At the LAK on r2SCAN geometries level, an O atom (bonded to 3 In and 1 Zn; 3.80 Å from the defect) at interstitial H (charge +1; as a hydroxyl; nearest metals In at 2.6 Å, In at 2.6 Å, Zn at 2.8 Å, Ga at 3.0 Å and Ga at 3.0 Å) in low-density amorphous InGaZnO4 (5.53 g/cm³) (remark: such values missed their lab check; a learned potential made the glass) shows a ¹⁷O QCC (C_Q) of -1.23 MHz.